At the r²SCAN molecular dynamics level, the recoil ejection of SiCl from the surface of β-Si3N4(0001) with Cl and NH coverages of 6.0 and 6.0 nm⁻² (recoil group: whole SiCl, direction: outward normal, Si-N bonds to surface: 3, depth of group's Si below highest atom: 1.80 Å, cell: 1.50 nm², temperature: 0 K) (remark: not checked against measurements; it's so stretched that it may come apart) shows an estimated outward kinetic energy of the ejected SiCl after a recoil of 35.09 eV of 14.11 eV.